| Compound | Case | Functional | Remark | Frequency of the a-polarised soft phonon [cm^-1] | b-axis soft-mode frequency [cm^-1] | Frequency of the soft mode polarized along c [cm^-1] | Soft-mode fraction of the ionic dielectric constant along a | Soft-mode fraction of the ionic dielectric constant along b | Soft-mode fraction of the ionic dielectric tensor component ε_ion,cc |
|---|---|---|---|---|---|---|---|---|---|
| a (001) superlattice of rutile TiO2 and GeO2 | 2 and 2 cation planes in turn, stress-free, space group P-421m, the ideal rutile cell's axes a ≤ b | PBEsol | the same calculation in r2SCAN+rVV10 missed its lab check; undoped rutile TiO2 comes out much too soft | 45 | 45 | 346 | 0.93 | 0.93 | 0.99 |
| rutile-type TiO2 with 1 Al on the Ti sublattice and 1 F on the O sublattice per 8-formula-unit cell | most stable ordering identified (Cm), optimized at zero stress, undistorted rutile axes labeled so that a ≤ b | PBEsol | the same calculation in r2SCAN+rVV10 missed its lab check; the cell is polar, so this may be a frozen ferroelectric's response; undoped rutile TiO2 comes out much too soft | 91 | 91 | 91 | 0.12 | 0.12 | 0.12 |
| perovskite polymorph of PbTiO3 | (001) film, -1% epitaxial strain, P4mm structure, pseudocubic cell with a ≤ b | r²SCAN+rVV10 | this method missed its lab check; functionals give different space groups; the cell is polar, so this may be a frozen ferroelectric's response; r2SCAN+rVV10 missed a lab check of how strain shifts anatase's soft mode | 59 | 59 | 140 | 0.88 | 0.88 | 0.59 |
| TiO2 in its rutile form | (110) film strained 50% of the way to the lattice of SnO2, space group Ima2, the ideal rutile cell's axes a ≤ b | PBEsol | the same calculation in r2SCAN+rVV10 missed its lab check; the cell is polar, so this may be a frozen ferroelectric's response; its symmetry isn't settled; r2SCAN+rVV10 missed a lab check of how strain shifts anatase's soft mode; undoped rutile TiO2 comes out much too soft | 112 | 112 | 29 | 0.75 | 0.75 | 0.61 |